Simulation summary

crystal  case  theory  remark  result
bare siloxane-terminated α-quartz SiO2(0001)  reaction H2S → SH* + H* (dissociative adsorption), cell area 1.44 nm²  HSE06-D3(BJ)//r2SCAN+rVV10  r2SCAN+rVV10 missed its lab check on barriers; may be largely strain; the products lie above the transition state; the saddle covers only part of the step; the saddle may be that of another motion  activation barrier (from the adsorbed state) 2.26 eV; transition-state energy (relative to the separated reactants) 2.03 eV
Si(100)-(2×1), with one H on each dimer atom  etch step (*Si)2(*SiH)SiH + HCl(g) → (*Si)2(*SiH)SiCl + H2(g) (HCl replacing H), 1.18 nm² cell  HSE06-D3(BJ)//r2SCAN+rVV10  r2SCAN+rVV10 missed its lab check on barriers  activation barrier (from the adsorbed state) 1.27 eV; transition-state energy (relative to the separated reactants) 1.05 eV; reverse barrier (from the adsorbed products) 1.93 eV; overall barrier (largest rise from any state to a later one, desorption included) 1.27 eV